2H-silicon carbide in No. 186, substitutional N on the C site (N$_\text{C}$), 1 in 24 / revPBE+D3(BJ) (remark: doubtful) / net spin moment of the cell 0.406 μB / largest spin moment on one atom 0.003 μB
diamond-cubic germanium(110) surface in No. 227, 14.3 Å film, hydrogen-capped / PBE / ionization potential 4.32 eV
double perovskite strontium copper tungstate / vdW-DF-cx (remark: doubtful) / energy of formation -2.61 eV per atom
TiHf$_2$S$_6$, neutral Hf on the Ti site (Hf$_\text{Ti}$) in a sheet, 36-atom cell, from the pure elements / PBE (remark: doubtful: it includes the strain energy of another functional's geometry) / defect formation energy -0.95 eV